Calculated properties

Compound, Symmetry, Functional, Remark, Theoretical band gap [eV]
Co2PS3, "P21, monoclinic", hybrid DFT (HSE06), -, 0.07
Cs3P6N11, P4132, hybrid DFT (HSE06), -, 5.49
Ag2InBr8, "C2/m, monoclinic", r2SCAN+rVV10, -, 0.00
cubic SrF2, -, GW (G0W0 from r2SCAN), -, 11.09
RhSbO4, "P21/c, monoclinic", hybrid DFT (HSE06), -, 2.41
AlTa3N4, Pm-3m, hybrid DFT (HSE06), -, 0.00
Mo2TeSeS2, "P3m1, trigonal", hybrid DFT (HSE06), -, 0.00
C5H13ClN2O2, "P21, monoclinic", hybrid DFT (HSE06), -, 6.68
NaSeS2, C2/c, hybrid DFT (HSE06), -, 0.00
Fr2AgScF6, "Fm-3m, cubic", hybrid DFT (HSE06), -, 5.55
C10H8N14O10, "P-1, triclinic", hybrid DFT (HSE06), -, 3.37
CrSeI, "Cmcm, orthorhombic", hybrid DFT (HSE06), -, 0.92
C11H15ClN2O3S, "P-1, triclinic", hybrid DFT (HSE06), -, 4.47
Rb2PtBr4, "I4/mmm, tetragonal", hybrid DFT (HSE06), -, 3.04
Ba5Ga2N4, "Cmce, orthorhombic", hybrid DFT (HSE06), -, 0.00
NaTi8O13, "P1, triclinic", hybrid DFT (HSE06), -, 1.60
Ba4RhAu, "P21/c, monoclinic", DFT (r2SCAN), -, 0.00
C10H9NO4, "P-1, triclinic", hybrid DFT (HSE06), -, 3.15
TiCrGaC, P-6m2, DFT (r2SCAN), -, 0.00
Cs3Tb2US6, C2/m, hybrid DFT (HSE06), 4f levels left out, 0.75
Tl3Ce2BiS6, C2/m, hybrid DFT (HSE06), -, 1.83
FrCa2Ta3O10, "P4/mmm, tetragonal", hybrid DFT (HSE06), -, 3.64
EuPtSi, "P213, cubic", hybrid DFT (HSE06), -, 0.00
BaMgGeS4, "Fdd2, orthorhombic", r2SCAN+rVV10, -, 3.14
Cs2PaI5F, "I4mm, tetragonal", r2SCAN+rVV10, -, 1.18
Sc2IBr3, C2/m, r2SCAN+rVV10, -, 0.20
CuCo5Te8, F-43m, hybrid DFT (HSE06), -, 0.00
CsZn5Cl11, "C2/m, monoclinic", hybrid DFT (HSE06), -, 5.30
Li4Mn3Fe3Sb2O16, "P1, triclinic", hybrid DFT (HSE06), -, 2.42
Cu3AuS2, "P1, triclinic", hybrid DFT (HSE06), -, 1.19
NaTlBr2, "R-3m, rhombohedral", hybrid DFT (HSE06), -, 3.53
La3Co2Si2N3, I4/mmm, DFT (r2SCAN), -, 0.00